Computed values

rev-vdW-DF2 gives Al(hfac) adsorbed on Al/Cu-terminated η2-CuAl(001) (axes b < c < a) (hfac: hexafluoroacetylacetonate) a shortest bond from adsorbate Al to surface Cu of 2.51 Å, a shortest bond from adsorbate Al to surface Al of 2.75 Å, a shortest bond from adsorbate O to surface Al of 1.88 Å, a shortest bond from adsorbate C to surface Al of 2.21 Å, a longest Al-O bond length within the adsorbate of 1.93 Å and a longest O-C bond length within the adsorbate of 1.46 Å.